Formula  Symmetry  Case  Method  Remark  Theoretical smallest direct gap [eV]  measured
MgCdSSe  Pmm2, #25  -  HSE06  -  2.546  -
SiCO₄  P2₁, #4  (001) plane strained biaxially by +2.4%, remaining dimensions unchanged  HSE06@PBE  -  8.281  -
cubic ZnS  -  uniaxial [111] strain of +0.75%  PBEsol  -  2.051  unstrained ZnS (β, zincblende, F-43m): band gap = 3.84 eV
Ge₂CO₂  I-4m2, #119  -3% (001) biaxial strain  HSE06@PBE  -  2.897  -
anatase TiO2  I41/amd  at 12 GPa  HSE06  -  4.003  TiO2 (anatase, I41/amd) at ambient pressure: smallest direct gap = 3.5 eV
K₂CaH₂Br₂  P4/mmm, #123  -  PBE+D3(BJ)  -  3.547  -
CaBr2  -  sheet, on the lattice of PbBr2  PBE0@PBE  -  7.022  -
MoWO6  Amm2  -  PBEsol  doubtful  1.397  -